First-principles data

Nb [Im-3m, no. 229], substitutional Na atom (NaNb) / r2SCAN meta-GGA (remark: not checked against measurements) / E_sol(Na) vs. bulk Na 2.99 eV